DFT results

We ran CCSD(T)//ωB97X-D3(BJ) on gaseous PtF (name: platinum monofluoride) (remark: not checked against measurements) and found that its vertical electron affinity is 2.50 eV and its adiabatic electron affinity is 2.50 eV. We ran CCSD(T)//ωB97X-D3(BJ) on gaseous SnOI2 (name: diiodooxotin) (remark: not checked against measurements; probably a little low, as the bonds to iodine come out too short) and found that its vertical electron affinity is 1.67 eV and its anion vertical detachment energy is 3.68 eV.